Calculated properties

Sr4Nb3O10 in I4/mmm, Y substituting for Sr (9-fold site), 1 in 8 by GGA-PBEsol => density of states N(E) averaged over approximately E_F ± 0.4 eV 0.277 states/eV per atom